DFT results

At the DFT (r2SCAN) level, Li<sub>3</sub>GaAlInO<sub>6</sub> [Cm] (remark: doubtful: it includes the strain energy of another functional's geometry) shows an enthalpy of mixing ΔH<sub>mix</sub> from the C2/m end members Li<sub>3</sub>GaAl<sub>2</sub>O<sub>6</sub> and Li<sub>3</sub>GaIn<sub>2</sub>O<sub>6</sub> of 23.32 meV/atom.